Computed values

compound; symmetry; functional; volume [Å³/atom]
ScMoO4F; C2/m; PET-OMAD-S (machine-learned potential); 17.0